Calculated properties

Within r²SCAN, intermetallic NiIn3 in P42/mnm is found to have a magnetization M of 0.00 Bohr magnetons per atom.
Within an optimally tuned hybrid with spin-orbit coupling, Ag3TaTe2Se2 in Cmm2 is found to have a calculated electronic band gap of 2.33 eV.
The (110) facet of TaOsB (tantalum osmium boride) in Pnma was studied in r²SCAN, where its workfunction equals 4.44 eV.
Within r²SCAN, Sr2SnGeO6 in I4/m is found to have a crystal density of 6.35 g/cm³, an E_compound − E_competing phases of 45 meV per atom and a cohesive energy E_c of 5.23 eV/atom.
Within r2SCAN+rVV10, W19S36 (tungsten sulfide) in R3 is found to have a modulus of rigidity (G) of 39 GPa and an elastic modulus of 96 GPa.
Within RPBE, the (110) facet of intermetallic LiLa4Tl3 in Im-3m (remark: on the LiLa2Tl side of (110), next to La and Li) is found to have an activation barrier E_a for N2(ads) dissociation calculated with the RPBE functional of 0.76 eV and a RPBE dissociative adsorption energy of N2 (adjacent fragments) of -3.76 eV.
Within r2SCAN+rVV10, In7AlAs8 in P-42m is found to have a crystal density of 5.42 g/cm³, an E_compound − E_competing phases of 4 meV per atom and a cohesive energy E_c of 3.31 eV/atom.
Within r²SCAN, intermetallic Pr2NiSn6 in Cmmm (remark: 4f levels left out) is found to have a calculated electronic band gap of 0.00 eV.
Within r²SCAN, Zn2Be3Te5 in Cmc21 is found to have a magnetization M of 0.00 Bohr magnetons per atom.
The (100) facet of Sr5CaSi2O10 in P21 was studied in r²SCAN (remark: on (100), with the saddle 0.02 eV below the gas), where its energy barrier for dissociating gaseous H2 on the surface (r²SCAN) equals 0 eV.
Tl5Nb3Se6 (thallium niobium selenide) in P31m was studied in r2SCAN+rVV10, where its crystal density equals 8.18 g/cm³, its E_compound − E_competing phases equals 60 meV per atom, its cohesive energy E_c equals 4.14 eV/atom and its DOS(E_F) equals 0.30 per eV per atom.
KNaGa2Te4 (potassium sodium gallium telluride) in C2/c was studied in r2SCAN+rVV10, where its crystal density equals 4.50 g/cm³, its E_compound − E_competing phases equals 23 meV per atom and its cohesive energy E_c equals 3.02 eV/atom.
Re3B4 (rhenium boride) in P63/mmc was studied in PBEsol, where its bulk modulus B equals 363 GPa.
Within r²SCAN, AgCu2TaTe2Se2 in Cmm2 is found to have a crystal density of 6.44 g/cm³, an E_compound − E_competing phases of 7 meV per atom and a cohesive energy E_c of 3.96 eV/atom.
Within r2SCAN+rVV10, Cs2GaAlTe4 in C2 is found to have a modulus of rigidity (G) of 6 GPa and an elastic modulus of 17 GPa.
Within r²SCAN, the (110) facet of inverse Heusler Fe2CoGe is found to have a surface energy γ of 1.85 J/m2.